{"compound": "gas-phase reaction Zr(OEt)4 → ZrH(OEt)3 + MeCHO", "method": "ωB97M-V//PBE0-D3(BJ)", "remark": "not checked against measurements", "ΔH(298 K) of reaction [kJ/mol]": 225.9, "Gibbs free energy of reaction at 298 K and 1 bar [kJ/mol]": 171, "Gibbs free energy of reaction at 500 K and 1 bar [kJ/mol]": 130, "Gibbs free energy of reaction at 700 K and 1 bar [kJ/mol]": 89}
{"compound": "gas-phase reaction Ir(hfac)(CO)2 → Ir(CF3)(CO)2 + CF3C(O)CHCO", "system": "hfac: hexafluoroacetylacetonate", "method": "r2SCAN+rVV10//PBE0-D3(BJ)", "remark": "not checked against measurements", "enthalpy change for the reaction at 298 K [kJ/mol]": 286.0}
{"compound": "homogeneous gas reaction in which IrH(CO)3 oxidatively adds SiH4 to afford IrH2(SiH3)(CO)3", "method": "PBE0-D3(BJ)//ωB97X-D3(BJ)", "remark": "the same calculation in ωB97M-V missed its lab check on transition metals' reaction enthalpies", "molar reaction enthalpy Δ_rH at T = 298 K [kJ/mol]": -115.7}
{"compound": "gas-phase reaction HfCpCl3 + Si(OH)(NH2)3 → Hf(OSi(NH2)3)Cl3 + CpH", "system": "second reactant: a molecular model of a silanol on nitride; surface modeled: silicon nitride", "method": "CCSD(T)//ωB97X-D3(BJ)", "remark": "not checked against measurements; the new group bends back onto the metal, which a surface may not allow", "molar reaction enthalpy Δ_rH at T = 298 K [kJ/mol]": -28.0}